Within HSE06, Cs2Cu3PdF12 (R-3m) is found to have a computed VBM–CBM gap of 2.99 eV. La2CuAu3Sn4 (P-4m2, no. 115) was studied in r2SCAN, where its computed VBM–CBM gap equals 0.00 eV. Within HSE06, NaIn2AlCl6 (P-3m1, no. 164) is found to have a computed VBM–CBM gap of 4.54 eV. AgRh2Se4 (Fd-3m, no. 227) was studied in HSE06, where its computed VBM–CBM gap equals 0.00 eV. Within r²SCAN+rVV10, Cs2LiScSb2 (Ibam, no. 72) is found to have a computed VBM–CBM gap of 1.20 eV. Within HSE06, Ba2TiO4 (P21/c) is found to have a computed VBM–CBM gap of 5.74 eV. Within r2SCAN, Sr2YPuO6 (P21/c, no. 14) is found to have a computed VBM–CBM gap of 1.35 eV. Within HSE06, La4Co3O10 (P21/c, no. 14) is found to have a computed VBM–CBM gap of 0.00 eV. Within GW (G0W0@r²SCAN), Ca2Ge3O8 (C2/m, no. 12) is found to have a computed VBM–CBM gap of 5.89 eV. Ba2YMnTe5 (Cmc21, no. 36) was studied in HSE06, where its computed VBM–CBM gap equals 0.00 eV. Within r2SCAN, Ba2NiAgN (P4/mmm, no. 123) is found to have a computed VBM–CBM gap of 0.00 eV. Mo5Mn5Si6 (Amm2, no. 38) was studied in r2SCAN, where its computed VBM–CBM gap equals 0.00 eV.